Simulation summary

Crystal & Symmetry & Case & Method & Remark & Result \\
\hline
Pt3S2Se4 & P3m1, no. 156 & Br on the Se site (BrSe) (site 4 of 4), 3.57% Br & PBE & - & DOS within ~0.4 eV of EF 0.246 states/eV per atom \\
Mg2SnSiN4 & C2, no. 5 & Al on the Sn site (AlSn), 1 in 4 & PBEsol+D3(BJ) & - & total spin moment ms of the cell 1 Bohr magnetons; maximum site-projected spin moment 0.187 Bohr magnetons \\
ordered Sn0.5Ge0.5O2 & Cmmm, no. 65 & Al on the Ge site (AlGe), 1 in 4 & LDA & doubtful: it includes the strain energy of another functional's geometry & energy of substitution -2.25 eV \\
InS & P63/mmc, no. 194 & two-dimensional (2D) nanosheet, 3 layers & r2SCAN & - & valence band maximum below the vacuum level 6.24 eV \\